First-principles data

compound & symmetry & case & theory & remark & only stable charge state [e] \\
\hline
β-MoSi2 & P6222 & interstitial N & r2SCAN with HSE06 band edges & a lower state may be missing; a further charge may be stable; this method missed its lab check & -1 \\
α-GeTe & - & silicon at the germanium position ($\mathrm{Si_{Ge}}$) & HSE06 & this method missed its lab check & 0.00 \\